Simulation summary

r²SCAN gives AlO6TeY (P312) a bulk modulus K of 166 GPa. r²SCAN gives NiPd2Te2 (Ibam) a bulk modulus K of 97 GPa. r²SCAN predicts that Cu5Sn2Te7 (C2) has a bulk modulus K of 54 GPa. r2SCAN+rVV10 gives MgCdTe2 (P-4m2) a bulk modulus K of 40 GPa.